Simulation summary

DFT-r2SCAN run on Cs₅Li₃Al₆TiF₃₀ (#8) finished: volume = 15 Å³ per atom
r2SCAN+rVV10 run on CoPt₂IrTe₆ (#160) finished: formation energy = -0.2 eV per atom
DFT-r2SCAN run on Sm2Zr3Ge4 (P21/c) finished: density = 7.44 g/cm³, energy above competing phases = -35 meV/atom, states at Fermi level = 0.62 per eV per atom
DFT-r2SCAN run on Zr₂WCrB₂N₂ (#38), nonmagnetic calculation finished: bulk modulus = 291 GPa
DFT-r2SCAN run on NbV₇O₈ (#121), (110)-oriented surface (remark: may be polar) finished: surface energy = 1.3 J/m²
DFT-r2SCAN run on CaTh₂Sc (#11) finished: net magnetic moment = 0.1 μB per atom
r2SCAN+rVV10 run on Sn₂MoO₄ (#14) finished: volume = 16 Å³ per atom
r2SCAN+U run on Ca₂Cu₃O₅ (#65) finished: volume = 12 Å³ per atom
DFT-r2SCAN run on MnCoSi4 (P4/mmm) finished: net magnetic moment = 0.0 μB per atom
r2SCAN+U run on Cu₅FeSc₂Ga₃AlO₁₃ (#156) finished: net magnetic moment = 0.0 μB per atom
DFT-r2SCAN run on Cr2P (Pnnm), (010) surface finished: surface energy = 1.6 J/m²
r2SCAN+U run on CrRh₃O₆ (#146) finished: density = 7.31 g/cm³, energy above competing phases = 17 meV/atom
DFT-r2SCAN run on Ba₃TiN₃ (#176) finished: net magnetic moment = 0.0 μB per atom
DFT-r2SCAN run on Mn₄Pd₃Zn (#47), (010)-oriented surface finished: surface energy = 1.6 J/m²
a test of r2SCAN+U's magnetic order (no splitting calculated) run on V₃As₂O₉ (#100) finished: mean altermagnetic splitting in HSE06 = 0.000 eV
r2SCAN+U, by a search for non-collinear orders run on copper(II) orthovanadate (#166) finished: net moment with spins free to turn = 0.00 μB per formula unit